Computed values

We ran N12 on a CoTa8(110) slab (space group I4/mmm) (6.8 Å film) and found that its work function Φ is 4.57 eV.
When an Au3Yb(100) slab (space group Pmmn) (4.9 Å film) is calculated with HSE06 (remark: doubtful), the work function Φ is 4.30 eV.
We ran PBEsol on a Pt5Rh5Nb2(100) slab (space group C2/m) (15.6 Å film) and found that its work function Φ is 4.70 eV.
We ran SOGGA on a (110) film of PdAu8 (about 12 Å thick ({100} on the underlying cubic axes)) and found that its work function Φ is 5.18 eV.
When a sheet of α-TiCl3 (space group R-3) (1 layer) is calculated with LDA, the work function Φ is 5.36 eV.
We ran PBEsol on the (0001) surface of VPt3 (space group P63/mmc) (6.7 Å film) and found that its work function Φ is 5.45 eV.
We ran r²SCAN on a W3Ti(0001) slab (space group R-3m) (5.5 Å film) and found that its work function Φ is 3.95 eV.
When the (010) surface of VMo2 (space group Cmcm) (13.0 Å film) is calculated with r²SCAN, the work function Φ is 4.57 eV.
When a Ga4IrFeY2(010) slab (space group Amm2) (8.4 Å film) is calculated with HISS (remark: not the ground state), the work function Φ is 4.08 eV.
We ran r2SCAN+SOC on a CuSr(11-20) slab (space group R-3m) (4.3 Å film) and found that its work function Φ is 2.76 eV.
We ran r²SCAN on a Zn2IrY8(110) slab (space group C2/m) (14.5 Å film) and found that its work function Φ is 3.08 eV.
When a (110) slab of InZnLaCa (about 8 Å thick, with Ba for the outermost Ca) is calculated with r²SCAN, the work function Φ is 2.60 eV.
We ran r²SCAN on a CrB-type vanadium monoboride(100) slab (space group Cmcm) (7.5 Å film) and found that its work function Φ is 4.16 eV.
We ran HSE06 on an In2Te(100) slab (space group Cmcm) (6.5 Å film) and found that its work function Φ is 4.27 eV.
We ran HSE06 on a RuHfSb(110) slab (space group F-43m) (4.4 Å film) and found that its work function Φ is 4.04 eV.
We ran r²SCAN on a (001) film of CaRuO3 (about 8 Å thick, with S for the outermost O) (remark: doubtful) and found that its work function Φ is 4.61 eV.
When a Sc2Si3(100) slab (space group Fdd2) (9.0 Å film) is calculated with LDA, the work function Φ is 3.81 eV.
We ran PBEsol on the (110) surface of HfTa3WC5 (space group I4mm) (6.7 Å film) and found that its work function Φ is 3.64 eV.
When a diiron silicide(11-20) slab (space group P-3m1) (5.8 Å film) is calculated with r²SCAN (remark: doubtful), the work function Φ is 4.74 eV.
We ran HSE12 on a Sn3Ir2(110) slab (space group C2/c) (10.3 Å film) and found that its work function Φ is 4.52 eV.
We ran HSE06 on an Al8Ir2V(001) slab (space group Immm) (5.5 Å film) and found that its work function Φ is 4.50 eV.
We ran SG4 on a Mo8Ta3(001) slab (space group C2/m) (11.9 Å film) and found that its work function Φ is 3.78 eV.
We ran r²SCAN on a Sn3GaPt2Ca2(010) slab (space group Cm) (10.9 Å film) and found that its work function Φ is 3.91 eV.
We ran r²SCAN on a Ni2BaSi(10-10) slab (space group P6_3/mmc) (13.9 Å film) and found that its work function Φ is 2.88 eV.
We ran HSE06 on an AuPtRhTi(100) slab (space group I-4m2) (11.9 Å film) and found that its work function Φ is 4.52 eV.
When a post-perovskite calcium iridate(110) slab (9.0 Å film) is calculated with BLYP, the work function Φ is 4.34 eV.
We ran HSE06 on an InCoSc3(10-10) slab (space group P6_3/mmc) (11.8 Å film) and found that its work function Φ is 3.43 eV.
When a NiTiSi2(101) slab (space group P4/nmm) (9.8 Å film) is calculated with PBEsol, the work function Φ is 4.87 eV.
We ran HSE06 on the (100) surface of Np2Pt2In (space group P4/mbm) (7.6 Å film) (remark: not the ground state) and found that its work function Φ is 3.07 eV.
When a GaRu3Ti2(10-10) slab (space group P-3m1) (11.1 Å film) is calculated with PBEsol, the work function Φ is 4.21 eV.
When a CuCsF3(100) slab (space group I4/mcm) (6.5 Å film) is calculated with r2SCAN+SOC, the work function Φ is 5.58 eV.
When the (11-20) surface of MgYAu4Zn2 (space group R-3m) (9.0 Å film) is calculated with PBEsol, the work function Φ is 4.29 eV.